Simulation summary

compound, space group, case, functional, remark, result
Ni2Se3, R-3c, "(0001) surface, 7.8 Å film", PBEsol, -, surface energy 0.3 J/m2
Mg2SSe, "Fmm2, No. 42", -, PBEsol, -, bulk modulus 38 GPa
Ni12Zr, "I4/mmm, No. 139", "neutral Zr on the Ni site (10-fold site), 26-atom supercell", r2SCAN, -, density of states within about 0.4 eV of the Fermi level 1.127 states/eV per atom; spin polarisation near the Fermi level -52.81 %; net spin moment of the cell 8.948 μB; largest spin moment on one atom 0.675 μB
HfMg2O4, "Fd-3m, No. 227", "N-on-O substitution, doped with 3.12% nitrogen", HSE06, "doubtful: the cells may be in different spin or electronic states, so their differences needn't come from the stated change", calculated widest gap near the Fermi level 3.114 eV; calculated gap between filled and empty levels 2.019 eV